When PtAuSn8 (C222) (+2.4% biaxial strain in the (010) plane) is calculated with GGA-PBE, the lattice constant a is 6.794 Å, the unit-cell edge length b is 11.57 Å, the cell length c is 6.722 Å, the mass density is 8.429 g cm⁻³, the mean distance to the closest neighbouring atom is 2.866 Å and the minimum first-shell coordination distance d_min of Au is 2.955 Å. When Pb3C2Ge (Imm2) is calculated with MACE-MPA-0 (machine-learned potential), the E_f is 1.08 eV atom⁻¹. We ran PBE+D3(BJ) on SiCO4 (Cmmm) and found that its softest optical mode frequency at q = 0 (negative if unstable) is -719.1 cm^-1. We ran r2SCAN meta-GGA on Pb4Sb2S5Te2 (R-3m) and found that its hole effective mass (harmonic mean over directions) is 0.140 m0. When FeSn2 (Fmmm) (+2% uniaxial strain along [001]) is calculated with PW91, the net spin moment is 0.00 μ_B/atom. We ran GGA-PBE on GeSiN2O (Cm) (+3% biaxial strain in the (001) plane) and found that its volume per atom is 13.9 Å3/atom. We ran GGA-PBEsol on MoCoSi (F-43m) and found that its electronic density of states near the Fermi level (within about 0.2 eV) is 1.538 states/eV per atom, its ⟨v_F⟩ is 1.774 10⁵ m/s and its highest spin moment of any atom is 0.000 μ_B. We ran MACE-MPA-0 (machine-learned potential) on BaSrSnTiO6 (Pmmm) and found that its volume per atom is 13.4 Å3/atom. We ran GGA-PBEsol on TiTa3NbC5 (R3m) (-2% uniaxial strain along [0001]) and found that its volume per atom is 10.7 Å3/atom. We ran GGA-PBE on CuCo2AlO4 (C2/m) and found that its electronic density of states near the Fermi level (within about 0.2 eV) is 0.334 states/eV per atom. We ran GGA-PBEsol on GaAl3N4 (P3m1) (-1.6% uniaxial strain along [0001]) and found that its volume per atom is 10.6 Å3/atom. We ran rSCAN on YCr5Fe7 (Imm2) (+2% biaxial strain in the (001) plane, other dimensions held) (remark: doubtful) and found that its electronic density of states near the Fermi level (within about 0.4 eV) is 0.813 states/eV per atom, its spin polarisation in the vicinity of the Fermi level is -0.55 % and its highest spin moment of any atom is 2.627 μ_B. We ran GGA-PBEsol on Zr3N2O3 (Cmc21) (-2% biaxial strain in the (100) plane) and found that its lattice constant a is 4.031 Å, its unit-cell edge length b is 10.48 Å, its cell length c is 10.52 Å, its mass density is 5.228 g cm⁻³, its mean distance to the closest neighbouring atom is 2.062 Å and its minimum first-shell coordination distance d_min of O is 2.022 Å. We ran SevenNet-l3i5 (machine-learned potential) on Pb2ZrHfO6 (P4/mmm) (remark: without LO-TO splitting) and found that its top zone-centre optical mode is 778 cm^-1. When Cd2Zn2S3Se (P3m1) (+2.4% uniaxial strain along [1-100]) is calculated with GGA-PBEsol, the volume per atom is 22.9 Å3/atom. When SiGe (P63/mmc) is calculated with optB86b-vdW, the E_f is 0.33 eV atom⁻¹.